First-principles data

fcc Cu Σ13 (510)[001] symmetric tilt GB with Ti at the boundary, substituting for Cu, 1.02 solute atoms per nm² | PBEsol + Landauer transport (remark: the same calculation in r2SCAN missed its lab check on pure metals' clean boundaries; what a magnetic solute adds depends strongly on the functional; the functionals differ on the solute's moment; may not be converged; its magnetic state is unsure) | solute-induced increase in specific grain boundary resistance 0.135 fΩ m² | Sharvin-corrected specific resistance 0.246 fΩ m² | ⟨R⟩, average electron reflection probability 21.8 % | Landauer conductance per unit area 0.8854 ×10¹⁵ S/m²
Mn on the Ru site at the Σ3 (111)[1-10] symmetric tilt grain boundary of CsCl-type RuAl, 6.49 solute atoms per nm² | PBEsol + Landauer transport (remark: the same calculation in r2SCAN missed its lab check on pure metals' clean boundaries; the functionals differ widely on the added resistance; what a magnetic solute adds depends strongly on the functional; may not be converged) | solute-induced increase in specific grain boundary resistance 0.35 fΩ m² | Sharvin-corrected specific resistance 1.84 fΩ m² | ⟨R⟩, average electron reflection probability 71.9 % | Landauer conductance per unit area 0.3897 ×10¹⁵ S/m²